Computed values

| compound | symmetry | case | functional | remark | result |
|---|---|---|---|---|---|
| CpH* on IrAl(110) (Al/Ir termination) | - | - | optB88-vdW//rev-vdW-DF2 | the same calculation in rev-vdW-DF2 missed its lab check on binding energies | harmonic-oscillator adsorption free energy at 10 Pa, 200 °C -0.43 eV; harmonic-oscillator adsorption free energy at 10 Pa, 300 °C -0.14 eV; harmonic-oscillator adsorption free energy at 10 Pa, 400 °C 0.15 eV |
| surface reaction SiHOCH(CH3)2_ads → CH3CH(CH3)O_ads + SiH_ads on C54 TiSi2(111), Si termination | - | - | r²SCAN+rVV10//rev-vdW-DF2 | the same calculation in rev-vdW-DF2 missed its lab check | activation energy from the adsorbed reactant 0.72 eV |
| bare Mo(110) | - | reaction [C6H17N2Si]* + MoO2(acac)2 → acac* + [C6H17N2Si]MoO2(acac)* (MoO2(acac)2 = bis(acetylacetonato)dioxomolybdenum) at a full inhibitor layer of bis(dimethylamino)dimethylsilane (bound by SiMe2(NMe2)2 → SiC6H17N2* + ½ H2; 2.0 per nm²), 1.54 nm² cell | r²SCAN+rVV10 | not checked against measurements; from a constrained structure, not a true saddle | transition-state level, with the zero of energy at the separated reactants 2.46 eV |
| beta-Ga2O3 | C2/m | Be on Ga's site, tetrahedral Ga site, charge -1, no free-carrier scattering, 1e20 defects/cm³, averaged over directions | PBEsol (partly with r²SCAN force constants) + T-matrix and Boltzmann transport | the same calculation in r2SCAN missed its lab check on dopants that give free carriers; the defect's scattering is probably a little low; the change in the bonds probably reaches beyond the atoms calculated | LTC at 300 K with a 20 nm boundary MFP 5.34 W m-1 K-1; LTC at 300 K with a 100 nm boundary MFP 8.62 W m-1 K-1; LTC at 300 K with a 1000 nm boundary MFP 13.0 W m-1 K-1 |